| Compound | Space group | System | Functional | Remark | Result |
|---|---|---|---|---|---|
| am-InGaZnO4 | - | O atom (bonded to 2 In, 1 Ga and 1 Zn; 3.12 Å from the defect) at an O vacancy holding one H (charge +1; as H on metal; the missing O was bonded to 1 In, 2 Ga and 1 Zn; nearest metals Zn at 2.0 Å, Ga at 2.2 Å, In at 2.3 Å, Zn at 3.3 Å and Ga at 3.4 Å) | r2SCAN | not checked against measurements; a learned potential made the glass; includes a lasting rearrangement of the glass; without the cell's charged background, about 0.2 eV higher per unit of positive charge; with the core hole its sign may differ | initial-state O 1s binding-energy shift (relative to its element's mean in the defect-free film) -0.08 eV; initial-state O 1s binding-energy shift (relative to the same atom without the defect) -0.07 eV |
| reaction Rh(cod)(Cp)* + O* → Rh(cyclo[CCHCHCHCH])(cod)* + OH* on Rh(111) precovered with 5.1 O per nm² | - | 1.57 nm² cell, cod: 1,5-cyclooctadiene | optB88-vdW//rev-vdW-DF2 | the same calculation in rev-vdW-DF2 missed its lab check on clean surfaces' barriers; the barrier may be too high, as the path starts above the reactants' lowest state; a lower path, on which other bonds change too, may exist; the clean surface's cell may differ in width | energy of the transition state less that on the clean surface, both relative to the gas 0.53 eV |
| aqueous conversion of [YCl2(H2O)6]⁺ (dodecahedral, singlet) to [YCl2(H2O)4]⁺ (octahedral, singlet) | - | equation balanced using liquid H2O | r²SCAN-D4/SMD//B3LYP-D4 with no outer waters | not checked against measurements | standard Gibbs energy change at 25 °C 17.3 kJ/mol |
| gas-phase reaction Cd(NEtMe)2 → Cd(NHMe)(NEtMe) + C2H4 | - | - | transition-state theory on CCSD(T)//PBE0-D3(BJ) | not checked against measurements; a lower saddle may have been missed | log10 of the high-pressure rate constant in s⁻¹ (200 °C) -14.3; log10 of the high-pressure rate constant in s⁻¹ (300 °C) -9.5; log10 of the high-pressure rate constant in s⁻¹ (400 °C) -6.0 |
| Ru | Fm-3m | substitutional Re solute on the Ru site at a coherent (111) twin boundary | r2SCAN | this method missed its lab check | change in the fault energy per 1% of sites (estimated for a dilute random solution) -5.6 mJ/m² |
| gas-phase proton-transfer reaction ScBr3 + N2H4 → Sc(NH2NH)Br2 + HBr | - | - | collision-limit rate theory on PW6B95-D3(BJ)//ωB97X-D3(BJ) | the same calculation in ωB97M-V missed its lab check on rates; no saddle was found, and the real rate may be far lower; the pair may be trapped as a complex; a second search found a slower path, over a saddle | log10 of an upper bound on the rate constant in cm³ molecule⁻¹ s⁻¹ (100 °C, high-pressure limit) -12.7; log10 of an upper bound on the rate constant in cm³ molecule⁻¹ s⁻¹ (200 °C, high-pressure limit) -12.0; log10 of an upper bound on the rate constant in cm³ molecule⁻¹ s⁻¹ (300 °C, high-pressure limit) -11.6; log10 of an upper bound on the rate constant in cm³ molecule⁻¹ s⁻¹ (400 °C, high-pressure limit) -11.2 |
| gas-phase reaction Ir(MeCp)(C4H6) → Ir(C4H6) + MeCp | - | C4H6: butadiene | a collision-limit estimate on ωB97M-V//PBE0-D3(BJ) | not checked against measurements | log10 of an upper bound on the high-pressure rate constant in s⁻¹ (200 °C) -36.9; log10 of an upper bound on the high-pressure rate constant in s⁻¹ (300 °C) -26.8; log10 of an upper bound on the high-pressure rate constant in s⁻¹ (400 °C) -19.7 |
| amorphous SiO2 on amorphous InGaZnO4 (model 2) | - | O atom (bonded to 2 Si at 1.60 Å with an angle of 166°; 1.3 Å into the amorphous SiO2 from the interface) in a stack | r²SCAN ΔSCF on HSE06 geometries | atoms' shifts narrowly missed their lab check; one small model of the interface; includes this model's interface dipole | core-level O 1s binding-energy shift (relative to the mean line inside the amorphous InGaZnO4) 1.92 eV |
| TiAl2 | No. 65 | Cl substituting for Al in an off-center position, the 2d Al site, with the a axis shorter than b | RPBE + defect scattering theory | not checked against measurements | residual resistivity in the dilute limit (averaged over directions) 35.7 μΩ cm per at.% |
| β-phase Si3N4 (0001) surface with areal densities of 6.0 NH2/nm² and 6.0 NH/nm² | - | band of the antisymmetric C-H stretch of CH3 bonded to C (6 modes per cell) at the reacting site after the step N-H* + Hf(NEtMe)4 → N-Hf(NEtMe)3* + HNEtMe, cell area 1.5 nm² | rev-vdW-DF2 | such values missed their lab check in r2SCAN+rVV10; the product may have lower forms | harmonic wavenumber (intensity-weighted mean) 3002 cm-1 |
| antipolar o-HfO2 (Pbca) with Ce substituted at 6.25% of the cation sites | - | coherent with the (001) plane of the polar phase at -3% biaxial strain, in its own most stable orientation, one SQS supercell (Hf30Ce2O64) | HSE06 on r²SCAN+rVV10 geometries | not checked against measurements | highest filled level relative to the polar Pca21 film's (aligned at the anions) -0.21 eV; lowest empty level relative to the polar Pca21 film's (aligned at the anions) -0.14 eV |
| cubic diamond (C) | - | Al on a lattice site (AlC), q = +1, S = 2/2, without phonon–carrier scattering, n_def = 1×10²⁰ cm⁻³ | HSE06 (partly with r²SCAN force constants) + T-matrix and Boltzmann transport | the same calculation in r2SCAN missed its lab check on dopants that give free carriers; leaves out scattering by the defect's spin or reorientation; rough, as its spin state depends on the k-points | mean phonon-defect scattering rate from the force-constant change alone (4 THz) 0.51 ns⁻¹; mean phonon-defect scattering rate from the force-constant change alone (6 THz) 2.8 ns⁻¹; mean phonon-defect scattering rate from the force-constant change alone (8 THz) 10 ns⁻¹; mean phonon-defect scattering rate from the force-constant change alone (12 THz) 120 ns⁻¹; mean phonon-defect scattering rate from the force-constant change alone (16 THz) 210 ns⁻¹; mean phonon-defect scattering rate from the force-constant change alone (24 THz) 110 ns⁻¹ |
| clean C54-TiSi2(001) surface | - | reaction EtOH → OEt* + H* (by O-H scission; EtOH = ethanol), 1.57 nm² supercell | RPBE//r²SCAN+rVV10 | not checked against measurements; other bonds change too; the slab has a lower form | reaction energy (from the separated reactants to the adsorbed products) -1.20 eV |
| gas-phase reaction Zn(CH2SiMe3)Cl → ZnCl + CH2SiMe3 | - | - | ωB97M-V//PBE0-D3(BJ) | this method missed its lab check | bond dissociation enthalpy at 298 K 317.4 kJ/mol; Gibbs energy of reaction at 298 K and 1 bar 264 kJ/mol; Gibbs energy of reaction at 500 K and 1 bar 226 kJ/mol; Gibbs energy of reaction at 700 K and 1 bar 189 kJ/mol |
| Ta2N | P-31m | O trapped at a vacancy of N, the lowest of the inequivalent N sites, O next to 6 Ta | r²SCAN+rVV10 on rescaled r²SCAN geometries | not checked against measurements | binding energy of interstitial O to the vacancy (positive if they attract, without zero-point energy) 1.87 eV; binding energy of interstitial O to the vacancy (positive if they attract, with zero-point energy from r2SCAN) 1.87 eV |
| ZnO | P6_3mc | a-type threading dislocation, Burgers vector 1/3⟨11-20⟩, line along [0001], glide plane (1-100), core structure: 8 ring, dipole array with cores 18 Å apart | r2SCAN | not checked against measurements | shortest Zn-O bond (at the core) 1.86 Å; longest Zn-O bond (at the core) 2.10 Å |